compound	symmetry	method	remark	enthalpy of mixing ΔH_mix from the P-31m end members TiPd2O6 and HfPd2O6 [meV per atom]
monoclinic HfO12Pd4Ti	C2/m	LDA	doubtful: it includes the strain energy of another functional's geometry	8.740